formula	space group	system	method	remark	bond length d of the most stretched Cu–Cu pair at a tensile strain of 35% [Å]	bond length d of the most stretched Cu–Cu pair at a tensile strain of 37.5% [Å]	bond length d of the most stretched Cu–Cu pair at a tensile strain of 40% [Å]	bond length d of the most stretched Cu–Cu pair at a tensile strain of 42.5% [Å]	bond length d of the most stretched Cu–Cu pair at a tensile strain of 45% [Å]
Cu	Fm-3m	under [100] uniaxial tensile stress	r²SCAN	past the first instability in r2SCAN	2.937	2.972	3.008	3.044	3.081